{"compound": "RuRhCoAl3", "space_group": "P3m1", "method": "MACE-MPA-0 (machine-learned potential)", "formation energy from the elements [eV per atom]": -0.79}
{"compound": "Ba2SrCaS4", "space_group": "Cmmm", "method": "r²SCAN", "formation energy from the elements [eV per atom]": -2.37}
{"compound": "Zr3Zn3N", "space_group": "Fd-3m", "method": "vdW-DF-cx", "remark": "doubtful: it includes the strain energy of another functional's geometry", "formation energy from the elements [eV per atom]": -0.96}
{"compound": "NbNi5", "space_group": "F-43m", "method": "HSE", "formation energy from the elements [eV per atom]": -0.06}
{"compound": "Au3In2Bi", "space_group": "Cmcm", "method": "r²SCAN", "remark": "doubtful: it includes the strain energy of another functional's geometry", "formation energy from the elements [eV per atom]": -0.19}
{"compound": "AuAg2S2", "space_group": "I4/mmm", "method": "HSE", "remark": "doubtful: it includes the strain energy of another functional's geometry", "formation energy from the elements [eV per atom]": -0.05}
{"compound": "TaWMo2Ge4Si4", "space_group": "Imm2", "method": "r2SCAN+SOC", "remark": "doubtful: it includes the strain energy of another functional's geometry", "formation energy from the elements [eV per atom]": -0.19}
{"compound": "ZnCd5S5Se", "space_group": "P2", "method": "r2SCAN+D3(BJ)-ATM", "formation energy from the elements [eV per atom]": -0.85}
{"compound": "Pt3S2Te2Se2", "system": "sheet", "method": "r²SCAN", "formation energy from the elements [eV per atom]": -0.40}
{"compound": "Au6Zn8Ga", "space_group": "R-3", "method": "DFT-LDA", "remark": "doubtful: it includes the strain energy of another functional's geometry", "formation energy from the elements [eV per atom]": -0.17}
{"compound": "Pt4S3Se5", "space_group": "Cm", "system": "2D slab, 1 ML", "method": "SevenNet-0 (machine-learned potential)", "remark": "doubtful: it includes the strain energy of another functional's geometry", "formation energy from the elements [eV per atom]": -0.34}
{"compound": "InAlSe3", "space_group": "R3m", "method": "HSE06+D3(BJ)", "remark": "doubtful: it includes the strain energy of another functional's geometry", "formation energy from the elements [eV per atom]": -0.75}
{"compound": "In6PSb5", "space_group": "C2/m", "method": "MACE-MPA-0 (machine-learned potential)", "formation energy from the elements [eV per atom]": 0.01}
{"compound": "WC-type ruthenium monoboride", "method": "SevenNet-0 (machine-learned potential)", "formation energy from the elements [eV per atom]": -0.29}
{"compound": "silicon dioxide (SiO2)", "space_group": "Cmc2_1", "method": "SevenNet-l3i5 (machine-learned potential)", "formation energy from the elements [eV per atom]": -2.80, "measured": "SiO2 (α): formation enthalpy -910.86 kJ/mol (298 K)"}
{"compound": "MoPt2", "space_group": "Immm", "method": "PET-MAD-S 1.6 (machine-learned potential)", "formation energy from the elements [eV per atom]": -0.38}
{"compound": "V2WSi2", "space_group": "P4/mbm", "method": "GGA-PBEsol", "formation energy from the elements [eV per atom]": -0.44}
{"compound": "CsTlO2", "space_group": "R-3m", "method": "GGA-PBEsol", "formation energy from the elements [eV per atom]": -1.03}
{"compound": "La4Se3S5", "space_group": "P1", "method": "revTPSS", "remark": "doubtful: it includes the strain energy of another functional's geometry", "formation energy from the elements [eV per atom]": -1.92}
{"compound": "La2InGe", "space_group": "Amm2", "method": "GGA-PBEsol", "formation energy from the elements [eV per atom]": -0.67}
{"compound": "Au4Zn", "space_group": "R-3m", "method": "HSE", "remark": "doubtful: it includes the strain energy of another functional's geometry", "formation energy from the elements [eV per atom]": -0.08}
{"compound": "Ca3Pd2Ga3Ge", "space_group": "P-62m", "method": "HSE", "remark": "doubtful: it includes the strain energy of another functional's geometry", "formation energy from the elements [eV per atom]": -0.65}
{"compound": "ZrTiMo2C4", "space_group": "C2/m", "method": "DFT-LDA", "remark": "doubtful: it includes the strain energy of another functional's geometry", "formation energy from the elements [eV per atom]": -0.50}
{"compound": "HfIrSn", "space_group": "F-43m", "method": "PET-OMat-S (machine-learned potential)", "formation energy from the elements [eV per atom]": -0.68}
{"compound": "Al2Se2S", "space_group": "P1", "method": "rev-vdW-DF2", "remark": "doubtful: it includes the strain energy of another functional's geometry", "formation energy from the elements [eV per atom]": -0.96}
{"compound": "AgInBi", "space_group": "Immm", "method": "r2SCAN+SOC", "remark": "doubtful: it includes the strain energy of another functional's geometry", "formation energy from the elements [eV per atom]": 0.07}
{"compound": "triniobium octabromide (Nb3Br8)", "space_group": "P-3m1", "system": "2D slab, 1 ML", "method": "r2SCAN+D3(BJ)", "formation energy from the elements [eV per atom]": -1.23}
{"compound": "BaPd2Ge", "space_group": "R-3m", "method": "optB88-vdW", "remark": "doubtful: it includes the strain energy of another functional's geometry", "formation energy from the elements [eV per atom]": -0.68}
{"compound": "TiTa2Ru4Al", "space_group": "R-3m", "method": "PET-MAD-S 1.6 (machine-learned potential)", "formation energy from the elements [eV per atom]": -0.71}
{"compound": "MgRuNiGa", "space_group": "F-43m", "method": "BEEF-vdW", "remark": "doubtful: it includes the strain energy of another functional's geometry", "formation energy from the elements [eV per atom]": -0.26}
{"compound": "Zr2MoGe2", "space_group": "P4/mbm", "method": "r²SCAN", "formation energy from the elements [eV per atom]": -0.75}
{"compound": "La4PdPt3P2As2O4", "space_group": "Fmm2", "method": "r²SCAN", "formation energy from the elements [eV per atom]": -2.12}